First-principles data

the fcc Ir(111) / 3.5 Si atoms per nm² / fcc Ir(111) junction (listed from the bottom up, close-packed rows parallel, the two leads aligned) was studied in PBEsol (remark: the same calculation in r2SCAN missed its lab check; an idealized interface; the parted faces rebuild), where its work of separation (at the weakest cut) equals 4.86 J/m².

Within binary-encounter-Bethe (BEB) theory on Hartree-Fock orbitals with an ωB97M-V threshold, gaseous GeCl2(thf) (name: dichloro(tetrahydrofuran)germanium) (remark: not checked against measurements) is found to have a total electron-impact ionization cross section at 10 eV of 0.175 Å², a total electron-impact ionization cross section at 12 eV of 0.709 Å², a total electron-impact ionization cross section at 15 eV of 2.85 Å², a total electron-impact ionization cross section at 20 eV of 7.28 Å², a total electron-impact ionization cross section at 30 eV of 13.8 Å² and a total electron-impact ionization cross section at 50 eV of 19.3 Å².

the reaction Rh(acac)* + O* → Rh(CH3C(O)CHC(CH2)O)* + OH* on Rh(111) (acac: acetylacetonate) was studied in RPBE//rev-vdW-DF2 (remark: this method puts whole depositions too far uphill), where its reaction energy (each species adsorbed separately) equals 0.14 eV.

Within ωB97M-V/SMD//B3LYP-D4, the cleavage of the Si–O bond by H3PO4 in water for the Si(OH)3-OSi(OH)3 cluster model of SiO2 (associative pathway, second alternative to the lowest one located, 3 additional explicit waters, etchant concentration 1 mol/L) (remark: this method missed its lab check) is found to have a Gibbs energy barrier at 25 °C (largest rise from the reactants or any minimum reached first) of 77.9 kJ/mol.

Se-site Cl in free-standing 1T-SnSe2 single layer was studied in r²SCAN+rVV10 (remark: a shallow level, mostly set by the cell's size; depends on the cell's size; such values missed their lab check), where its transition level above valence band (+1/0) equals 0.77 eV, its transition level below conduction band (+1/0) equals 0.34 eV and its transition level relative to the vacuum level (+1/0) equals -5.57 eV.

Within optB88-vdW//rev-vdW-DF2, SiH2OC(CH3)(CHC(CH3)(O))* → acac* + SiH2* on Mo(111) (acac: acetylacetonate) (remark: the same calculation in rev-vdW-DF2 missed its lab check; the barrier may be too low, as DFT didn't follow the whole path) is found to have an activation barrier from the adsorbed reactant of 0.44 eV.

Hydrogen in an interstitial position next to hydrogen in an interstitial position in monoclinic hafnium zirconate (space group Pc, monoclinic) (polar orthorhombic phase, Hf and Zr in alternate (001) planes, charge -1, spin 1/2, about C1 symmetry, nucleus: O with 2 Zr at 2.05 to 2.18 Å, 1 Hf at 2.10 Å and 1 H at 2.25 Å, 2.18 Å from the atom with the most spin) was studied in r²SCAN on HSE06 geometries (remark: this charge is never the stable one), where its quadrupole coupling eQVzz/h of ¹⁷O equals 1.51 MHz and its net spin on the atom (in its Voronoi cell) equals 0.034 electrons.

Within r²SCAN + T-matrix and Boltzmann transport, calcium substituting for tin in rutile tin(IV) oxide (-2 charge state, 1 × 10²⁰ defects per cm³, excluding scattering by free carriers, isotropic average) (remark: this method missed its lab check on dopants that give free carriers; the defect's scattering is probably a little low) is found to have a lattice thermal conductivity at 200 K of 57.4 W/(m K), a lattice thermal conductivity at 400 K of 28.0 W/(m K) and a lattice thermal conductivity at 600 K of 18.6 W/(m K).